Computed values

crystal	space group	case	theory	Bader charge on Cd [e]	magnetic moment on the Cd atom [μB]	trace of the relaxation volume tensor [Å³]	nearest Cd–Al separation [Å]	nearest Cd–Ti separation [Å]	nearest Cd–N separation [Å]
TiAlN2	I41/amd	Cd_N center, alloy with ordered site occupancies	r2SCAN	-0.87	0	19.6	2.35	2.35	2.88